First-principles data

LAK gives PdRh5 in P-3m1 a computed band gap of 0.00 eV.
AM05 predicts that ZnPtY2 in P4/mmm has a computed band gap of 0.00 eV.
rSCAN predicts that PtHfCa4O8 in P2/m (biaxially strained by -4.5% in the (010) plane) has a computed band gap of 1.24 eV.
HSE06+D3 gives C6H10S2 in P21/c (+1.5% biaxial strain in the (001) plane) a computed band gap of 4.81 eV.
GW (G0W0 from HSE06) predicts that ZrPbO3 in Amm2 (under +1.5% shear between [100] and [010]) has a computed band gap of 4.01 eV.
Experimentally, SnPbS2 (Pnma) has an optical gap of 1.05 eV. HSE06 predicts that SnPbS2 in Amm2 has a computed band gap of 1.03 eV.
HSE06 predicts that Li7TaO6 in R3 (-0.5% biaxial strain in the (10-10) plane) has a computed band gap of 6.14 eV.
HSE06 predicts that Al3Ga5As8 in R3m (R3m ordered phase, 12% dissimilar pairs) has a computed band gap of 1.74 eV.
HSE06+D3(BJ) gives Zr2GePTe2 in P-4m2 (in the Zr2GeAsTe2 lattice) a computed band gap of 0.00 eV.
rev-vdW-DF2+U gives FeBi2TiO6 in R3 a computed band gap of 1.57 eV.
HLE17 predicts that InScY2N4 in I-4m2 has a computed band gap of 1.26 eV.
Experimentally, unstrained CaO (Fm-3m) has a band gap of 6.9 eV (direct, optical). WC gives lime (CaO) (-2.4% strain applied along the [110] axis) a computed band gap of 3.48 eV.
Experiment gives BiSBr (Pnma) a band gap of 1.88 eV (SbSI type). PBEsol predicts that demicheleite-(Br) (BiSBr) has a computed band gap of 1.87 eV.
PBEsol predicts that AgSc3CdMg in I4/mmm (biaxially strained by +2% in the (110) plane) has a computed band gap of 0.00 eV.
SOGGA predicts that Al5Pd2NiCo2 in P-1 has a computed band gap of 0.00 eV.
Measurements on BeSe (adamantine, F-43m) find a band gap of 4.3 eV (300 K). HSE06+D3 gives BeSe in P-3m1 a computed band gap of 3.78 eV.